Relaxed structures from a DFT study of Mg on Ga's site at the Ga core of the 30° Shockley partial in GaP (F-43m)

They can include metastable forms and reference structures, such as a clean host or a free molecule. Learned potentials proposed many of the starting structures, and made any amorphous part.

The defect in the dipole's cell (Ga287MgP288, charge -1), relaxed in r2SCAN:
576
Lattice="20.6184 -18.908 0.9328 19.5518 18.908 -0.8187 0 0 15.4207" pbc="T T T"
P 12.018 9.046 -0.344
Ga 27.619 9.828 -0.276
P 16.533 5.899 -0.174
Ga 25.439 6.671 -0.197
P 18.74 9.035 -0.156
P 25.409 9.029 -0.201
Ga 14.26 9.826 -0.223
Ga 20.967 9.816 -0.151
P 14.286 12.191 -0.198
P 21.069 2.745 -0.067
Ga 16.597 3.543 -0.11
Ga 23.286 3.53 -0.092
P 23.221 5.889 -0.145
Ga 18.765 6.676 -0.144
P 20.969 12.176 -0.117
Ga 16.528 12.972 -0.126
Ga 23.19 12.959 -0.144
P 23.213 15.318 -0.072
Ga 21.179 0.385 0.045
P 16.593 15.332 -0.042
Ga 18.834 16.135 -0.017
P 12.473 -0.443 0.141
Ga 14.628 0.397 0.053
Ga 25.835 -2.732 0.23
Ga 12.497 -2.81 0.278
P 28.166 -6.672 0.388
P 30.425 -3.451 0.388
Ga 10.318 -6.061 0.451
Ga 30.402 -5.838 0.48
P 10.348 -3.746 0.456
P 8.07 -6.739 0.57
Ga 5.865 -2.79 0.688
Ga 32.691 -2.704 0.827
P 5.909 -0.414 0.824
Ga 3.761 0.425 0.929
P 39.645 -0.407 1.06
Ga 37.441 0.398 1.119
P 32.868 -0.36 1.231
P 4.06 2.77 1.157
Ga 6.328 3.545 1.221
P 6.385 5.905 1.319
Ga 33.162 3.601 1.441
P 33.195 5.95 1.478
Ga 8.636 6.664 1.5
P 9.216 -0.603 1.615
P 10.986 2.697 1.625
P 30.95 2.884 1.609
Ga 28.758 6.729 1.61
P 28.739 9.075 1.631
Ga 10.894 9.86 1.558
Ga 13.213 3.531 1.733
P 13.162 5.893 1.658
P 26.558 5.902 1.723
Ga 15.4 6.68 1.739
P 15.387 9.042 1.717
Ga 24.3 9.81 1.735
P 24.405 2.75 1.839
P 17.722 2.751 1.841
Ga 19.947 3.532 1.85
Ga 26.615 3.54 1.776
P 19.883 5.89 1.792
Ga 22.108 6.671 1.783
P 22.079 9.03 1.773
Ga 17.622 9.823 1.769
P 17.637 12.184 1.804
P 24.295 12.168 1.765
Ga 19.867 12.971 1.821
P 28.887 -0.392 1.881
Ga 24.534 0.39 1.936
P 19.919 15.331 1.903
Ga 22.145 16.131 1.885
P 15.65 -0.4 2.034
P 22.322 -0.398 1.973
Ga 11.307 0.374 1.994
Ga 17.86 0.396 1.992
P 18.013 -16.143 2.121
Ga 20.236 -15.332 2.09
P 20.222 -3.517 2.122
Ga 15.782 -2.76 2.132
Ga 22.455 -2.758 2.107
P 20.301 -12.977 2.159
Ga 15.86 -12.182 2.22
Ga 22.545 -12.193 2.201
Ga 18.063 -9.059 2.192
P 18.072 -6.689 2.187
P 24.775 -6.695 2.214
Ga 20.296 -5.875 2.159
P 13.574 -3.563 2.222
P 26.975 -3.537 2.198
Ga 29.203 -2.712 2.239
Ga 30.939 0.626 2.241
P 22.608 -9.868 2.284
P 15.839 -9.826 2.26
Ga 24.794 -9.068 2.273
Ga 13.616 -5.925 2.262
Ga 27.004 -5.903 2.289
Ga 9.193 -2.891 2.308
P 29.283 -9.864 2.392
Ga 11.416 -9.077 2.371
P 11.405 -6.726 2.399
P 31.533 -6.667 2.443
Ga 6.958 -5.962 2.511
P 6.976 -3.611 2.561
Ga 7.217 0.39 2.631
Ga 33.784 -5.911 2.652
P 33.839 -3.549 2.736
Ga 36.104 -2.775 2.827
P 2.735 -0.41 2.862
Ga 0.536 0.405 2.919
P 36.339 -0.418 3.029
Ga 34.146 0.364 3.126
P 7.502 2.708 3.135
P 34.249 2.754 3.326
Ga 32.094 6.72 3.425
Ga 9.78 3.446 3.478
Ga 29.884 3.694 3.548
P 9.777 5.835 3.459
P 29.854 6.017 3.539
P 12.018 9.044 3.512
Ga 12.013 6.665 3.561
Ga 14.259 9.83 3.633
Ga 27.63 9.833 3.577
P 14.35 2.742 3.703
P 27.725 2.755 3.696
Ga 16.587 3.532 3.749
P 16.527 5.892 3.682
P 23.228 5.892 3.708
Ga 18.761 6.673 3.713
Ga 25.445 6.681 3.656
P 18.741 9.034 3.698
P 25.414 9.039 3.653
Ga 20.969 9.818 3.704
P 14.279 12.197 3.66
P 20.98 12.181 3.737
Ga 16.521 12.973 3.734
Ga 23.205 12.968 3.71
Ga 27.799 0.371 3.825
P 21.073 2.748 3.786
Ga 23.288 3.531 3.761
P 16.576 15.333 3.823
P 23.258 15.332 3.78
Ga 18.814 16.132 3.843
P 18.998 -0.388 3.916
P 25.603 -0.406 3.902
Ga 14.476 0.391 3.932
Ga 21.209 0.39 3.891
P 21.335 -16.14 4.011
Ga 23.58 -15.355 4.034
Ga 19.11 -2.743 4.034
P 12.232 -0.419 4.039
Ga 16.905 -15.345 4.064
P 16.963 -12.981 4.131
P 23.653 -13.008 4.121
Ga 19.189 -12.189 4.093
P 19.202 -9.828 4.121
Ga 21.449 -9.064 4.133
P 21.407 -6.693 4.101
Ga 16.959 -5.911 4.109
Ga 23.638 -5.917 4.126
P 23.585 -3.553 4.058
P 16.9 -3.548 4.058
Ga 12.442 -2.773 4.136
Ga 25.813 -2.76 4.09
Ga 25.886 -12.201 4.174
P 25.946 -9.835 4.203
Ga 14.743 -9.053 4.191
P 14.738 -6.696 4.177
P 28.174 -6.668 4.242
P 30.442 -3.445 4.239
P 12.532 -9.846 4.273
Ga 28.175 -9.049 4.304
Ga 10.262 -5.904 4.314
Ga 30.411 -5.834 4.333
P 10.223 -3.512 4.326
P 8.061 -6.721 4.426
Ga 5.938 -2.794 4.537
P 6.193 -0.428 4.633
Ga 32.73 -2.732 4.669
Ga 31.008 0.623 4.724
Ga 3.945 0.388 4.754
P 39.581 -0.408 4.933
Ga 37.381 0.402 5.002
P 4.099 2.744 5.009
P 33.06 -0.412 5.074
Ga 6.351 3.528 5.063
P 6.402 5.893 5.166
Ga 33.186 3.609 5.276
P 33.208 5.957 5.333
P 30.988 2.87 5.425
Ga 8.648 6.661 5.35
Ga 10.903 9.862 5.417
P 10.945 2.672 5.505
P 13.152 5.876 5.518
Ga 28.751 6.735 5.49
P 28.734 9.079 5.496
Ga 13.194 3.508 5.598
Ga 26.604 3.541 5.612
P 19.884 5.89 5.646
P 26.552 5.903 5.578
Ga 15.393 6.671 5.593
Ga 22.108 6.669 5.635
P 15.386 9.035 5.569
P 22.076 9.028 5.627
Ga 17.622 9.818 5.622
Ga 24.297 9.806 5.591
P 24.289 12.162 5.626
P 29.063 -0.343 5.727
P 24.396 2.745 5.695
P 17.725 2.754 5.695
Ga 19.95 3.532 5.703
P 17.64 12.179 5.655
Ga 19.87 12.969 5.672
P 19.925 15.33 5.747
Ga 22.152 16.132 5.724
P 15.67 -0.404 5.831
P 22.298 -0.408 5.843
Ga 17.873 0.399 5.816
Ga 24.501 0.384 5.816
Ga 20.227 -15.338 5.947
P 17.999 -16.139 5.979
P 20.294 -12.979 6.019
Ga 22.529 -12.192 6.032
P 18.066 -6.686 6.046
Ga 20.294 -5.909 6.023
P 13.575 -3.567 6.045
P 20.227 -3.546 5.969
P 26.993 -3.522 6.05
Ga 15.781 -2.765 5.972
Ga 22.451 -2.767 5.967
Ga 11.177 0.364 6.044
Ga 15.871 -12.178 6.074
P 15.868 -9.822 6.104
P 22.553 -9.831 6.074
Ga 24.791 -9.052 6.104
Ga 18.095 -9.047 6.054
P 24.784 -6.685 6.073
Ga 13.618 -5.926 6.103
Ga 27.022 -5.891 6.142
Ga 29.231 -2.681 6.086
Ga 11.411 -9.08 6.197
P 11.406 -6.731 6.191
P 29.297 -9.867 6.251
P 31.533 -6.665 6.3
Ga 6.951 -5.974 6.378
Ga 9.159 -2.89 6.376
Ga 33.782 -5.907 6.518
P 6.952 -3.628 6.456
P 33.828 -3.543 6.614
Ga 36.088 -2.763 6.694
P 2.765 -0.408 6.651
Ga 0.562 0.405 6.725
Ga 7.086 0.406 6.685
P 36.27 -0.4 6.926
Ga 34.059 0.423 7.048
P 7.468 2.733 7.013
P 9.159 -0.599 7.063
P 34.237 2.787 7.192
Ga 9.76 3.464 7.348
P 9.773 5.845 7.318
Ga 32.089 6.727 7.278
Ga 29.892 3.591 7.382
P 29.872 5.95 7.385
Ga 12.013 6.668 7.418
P 12.027 9.046 7.367
Ga 27.614 9.827 7.434
P 27.708 2.772 7.541
P 16.532 5.901 7.536
Ga 25.437 6.67 7.513
P 25.405 9.028 7.509
Ga 14.267 9.826 7.487
P 14.288 12.192 7.513
Ga 27.876 0.417 7.619
P 14.372 2.743 7.556
P 21.067 2.742 7.643
Ga 16.596 3.546 7.601
Ga 23.284 3.527 7.618
P 23.22 5.887 7.565
Ga 18.765 6.677 7.567
P 18.74 9.036 7.554
Ga 20.967 9.816 7.56
P 20.969 12.176 7.594
Ga 16.529 12.973 7.585
Ga 23.19 12.958 7.566
P 23.213 15.316 7.639
P 25.663 -0.396 7.729
P 16.594 15.333 7.668
Ga 18.834 16.135 7.694
P 18.962 -0.399 7.774
Ga 14.627 0.397 7.763
Ga 21.178 0.381 7.755
P 21.343 -16.139 7.857
Ga 16.906 -15.341 7.928
Ga 23.584 -15.347 7.867
P 16.884 -3.545 7.914
P 23.594 -3.547 7.913
Ga 19.102 -2.76 7.883
Ga 25.824 -2.752 7.94
P 12.472 -0.442 7.851
P 16.963 -12.978 7.991
P 23.649 -12.988 7.953
Ga 19.189 -12.191 7.958
Ga 25.892 -12.212 8.019
P 19.202 -9.83 7.984
P 25.924 -9.842 8.041
Ga 14.75 -9.05 8.04
Ga 21.435 -9.052 7.984
P 14.724 -6.69 8.033
P 21.414 -6.688 7.963
Ga 16.947 -5.908 7.973
Ga 23.646 -5.911 7.987
Ga 12.494 -2.809 7.988
P 12.524 -9.824 8.122
Ga 28.164 -9.052 8.147
P 28.169 -6.673 8.099
P 30.426 -3.45 8.098
Ga 10.315 -6.061 8.161
Ga 30.407 -5.837 8.191
P 10.346 -3.746 8.167
P 8.068 -6.739 8.281
Ga 5.866 -2.794 8.399
Ga 32.693 -2.701 8.537
P 5.912 -0.418 8.534
Ga 3.763 0.416 8.637
P 39.645 -0.406 8.771
Ga 37.441 0.4 8.829
P 32.87 -0.355 8.939
P 4.066 2.759 8.861
Ga 6.332 3.54 8.929
P 6.392 5.901 9.028
Ga 33.165 3.604 9.151
P 33.2 5.953 9.187
Ga 8.643 6.662 9.209
P 9.217 -0.604 9.326
P 10.987 2.696 9.337
P 30.952 2.886 9.318
Ga 28.756 6.727 9.319
P 28.735 9.074 9.339
Ga 10.903 9.86 9.267
Ga 13.214 3.531 9.444
P 13.164 5.893 9.37
P 26.556 5.9 9.432
P 15.389 9.043 9.429
Ga 24.298 9.81 9.446
P 24.403 2.745 9.549
P 17.721 2.752 9.55
Ga 26.613 3.536 9.485
P 19.883 5.89 9.502
Ga 15.401 6.681 9.45
Ga 22.107 6.671 9.493
P 22.078 9.03 9.483
Ga 17.623 9.823 9.48
P 17.638 12.184 9.515
P 24.294 12.168 9.476
Ga 19.868 12.971 9.532
P 28.887 -0.392 9.592
Ga 24.532 0.384 9.647
Ga 19.947 3.531 9.559
P 19.919 15.331 9.613
Ga 22.146 16.13 9.595
P 15.649 -0.399 9.743
P 22.32 -0.405 9.683
Ga 11.307 0.373 9.706
Ga 17.858 0.398 9.699
P 18.013 -16.14 9.832
Ga 20.238 -15.34 9.801
P 20.23 -3.544 9.818
Ga 15.779 -2.76 9.844
Ga 22.455 -2.765 9.822
P 20.299 -12.981 9.877
Ga 15.866 -12.181 9.934
Ga 22.534 -12.198 9.887
P 22.553 -9.837 9.898
Ga 18.094 -9.048 9.921
P 18.067 -6.687 9.899
P 24.777 -6.693 9.933
Ga 20.295 -5.908 9.889
P 13.572 -3.561 9.932
P 26.971 -3.539 9.909
Ga 29.202 -2.712 9.949
P 15.866 -9.825 9.955
Ga 24.789 -9.059 9.958
Ga 13.614 -5.923 9.973
Ga 27.011 -5.903 10.001
Ga 9.192 -2.892 10.019
Ga 30.94 0.627 9.95
P 29.296 -9.866 10.097
Ga 11.41 -9.077 10.077
P 11.403 -6.726 10.108
P 31.536 -6.667 10.153
Ga 6.957 -5.962 10.223
P 6.976 -3.611 10.274
Ga 7.217 0.39 10.342
Ga 33.786 -5.91 10.362
P 33.84 -3.548 10.445
Ga 36.104 -2.775 10.537
P 2.735 -0.41 10.573
Ga 0.536 0.406 10.629
P 36.339 -0.417 10.739
Ga 34.146 0.364 10.836
P 7.501 2.708 10.846
P 34.249 2.754 11.036
Ga 32.093 6.72 11.134
Ga 9.779 3.446 11.189
P 9.776 5.835 11.171
P 29.854 6.018 11.247
P 12.019 9.044 11.224
Ga 29.884 3.694 11.257
Ga 12.013 6.665 11.272
Ga 14.259 9.83 11.344
Ga 27.63 9.833 11.286
P 14.35 2.742 11.414
P 27.725 2.756 11.406
P 16.527 5.892 11.393
P 23.228 5.891 11.418
Ga 18.761 6.673 11.423
Ga 25.445 6.681 11.365
P 18.741 9.034 11.409
P 25.414 9.039 11.363
Ga 20.969 9.819 11.415
P 14.279 12.197 11.371
P 20.98 12.181 11.448
Ga 16.521 12.973 11.444
Ga 23.205 12.969 11.421
Ga 27.799 0.371 11.536
P 21.073 2.747 11.495
Ga 16.587 3.532 11.46
Ga 23.288 3.531 11.47
P 16.576 15.334 11.534
P 23.258 15.334 11.491
P 18.999 -0.389 11.616
P 25.603 -0.406 11.613
Ga 14.476 0.391 11.643
Ga 21.209 0.389 11.601
Ga 18.815 16.133 11.554
P 21.335 -16.139 11.723
Ga 23.579 -15.354 11.725
Ga 19.111 -2.745 11.73
Ga 16.905 -15.344 11.778
P 16.963 -12.981 11.845
P 23.652 -13.007 11.803
Ga 19.189 -12.189 11.818
P 19.202 -9.828 11.845
Ga 21.449 -9.063 11.832
P 21.407 -6.692 11.825
Ga 16.959 -5.911 11.834
Ga 23.638 -5.916 11.85
P 23.585 -3.552 11.772
P 16.901 -3.549 11.765
Ga 12.442 -2.773 11.849
Ga 25.813 -2.76 11.804
P 12.232 -0.419 11.75
Ga 25.885 -12.2 11.877
P 25.945 -9.834 11.885
Ga 14.742 -9.053 11.887
P 14.737 -6.697 11.883
P 30.441 -3.445 11.948
P 12.531 -9.846 11.971
Ga 28.175 -9.048 11.995
P 28.173 -6.668 11.954
Ga 10.262 -5.904 12.025
Ga 30.411 -5.834 12.043
P 10.223 -3.511 12.037
P 8.061 -6.721 12.136
Ga 5.937 -2.79 12.248
P 6.189 -0.424 12.344
Ga 32.729 -2.734 12.378
Ga 31.008 0.623 12.432
Ga 3.942 0.397 12.463
P 39.581 -0.408 12.644
Ga 37.38 0.401 12.713
P 4.091 2.757 12.714
P 33.059 -0.415 12.782
Ga 6.346 3.534 12.771
P 6.394 5.898 12.874
Ga 33.183 3.608 12.987
P 33.203 5.954 13.042
P 30.986 2.869 13.134
Ga 8.641 6.664 13.058
Ga 10.894 9.862 13.124
P 10.944 2.673 13.216
P 13.15 5.877 13.229
Ga 28.753 6.736 13.199
P 28.737 9.08 13.204
Ga 13.193 3.508 13.309
Ga 26.606 3.544 13.321
P 26.553 5.906 13.287
Ga 15.392 6.671 13.304
Ga 22.109 6.67 13.346
P 15.384 9.035 13.281
P 22.077 9.028 13.338
Ga 17.621 9.818 13.333
Ga 24.298 9.807 13.302
P 24.289 12.163 13.337
P 29.064 -0.342 13.437
P 24.398 2.75 13.404
P 17.727 2.751 13.403
Ga 19.951 3.531 13.413
P 19.885 5.89 13.356
P 17.639 12.179 13.366
Ga 19.87 12.97 13.383
Ga 22.152 16.137 13.435
P 15.672 -0.405 13.54
Ga 17.875 0.395 13.522
Ga 24.504 0.39 13.527
P 19.925 15.331 13.458
P 22.301 -0.4 13.553
P 17.998 -16.142 13.691
Ga 20.225 -15.331 13.659
P 20.295 -12.977 13.737
Ga 22.539 -12.188 13.718
P 22.599 -9.865 13.691
P 20.22 -3.518 13.665
Ga 15.784 -2.765 13.683
Ga 22.452 -2.759 13.682
Ga 15.866 -12.179 13.789
P 15.841 -9.823 13.801
Ga 18.066 -9.058 13.783
Ga 24.788 -9.062 13.789
P 18.071 -6.688 13.758
P 24.781 -6.687 13.791
Ga 13.62 -5.929 13.814
Ga 20.294 -5.875 13.751
P 13.577 -3.568 13.754
P 26.995 -3.519 13.761
Ga 29.231 -2.68 13.796
Ga 11.177 0.365 13.755
Ga 11.415 -9.08 13.903
P 11.408 -6.731 13.9
Ga 27.013 -5.89 13.853
P 29.285 -9.864 13.956
P 31.531 -6.665 14.011
Ga 6.952 -5.973 14.089
Ga 9.16 -2.889 14.087
Ga 33.779 -5.908 14.228
P 6.951 -3.626 14.167
P 33.826 -3.545 14.324
Ga 36.087 -2.764 14.405
P 2.765 -0.402 14.362
Ga 0.562 0.409 14.436
Ga 7.085 0.41 14.396
P 36.268 -0.402 14.636
P 7.462 2.738 14.723
P 9.157 -0.597 14.773
Ga 34.053 0.415 14.759
P 34.226 2.775 14.903
P 9.766 5.849 15.028
Ga 32.088 6.727 14.988
Ga 9.755 3.466 15.058
Ga 29.894 3.594 15.092
P 29.872 5.952 15.095
Ga 12.008 6.668 15.127
Ga 27.883 0.427 15.329
P 14.373 2.743 15.266
P 27.71 2.779 15.251
P 25.672 -0.38 15.439
P 18.962 -0.393 15.484
P 21.342 -16.136 15.568
Ga 16.891 -15.356 15.639
Ga 23.58 -15.333 15.578
P 16.886 -3.545 15.625
P 23.614 -3.517 15.623
Ga 19.103 -2.752 15.594
P 16.942 -13.006 15.702
P 23.64 -12.979 15.664
Ga 19.153 -12.191 15.669
Ga 25.881 -12.204 15.728
P 19.105 -9.866 15.696
Mg 21.431 -9.049 15.699
P 14.726 -6.691 15.743
P 21.411 -6.584 15.669
Ga 16.952 -5.91 15.684
Ga 23.631 -5.878 15.696
P 12.52 -9.824 15.833
P 25.913 -9.837 15.75
Ga 14.745 -9.052 15.75
Ga 28.15 -9.053 15.856
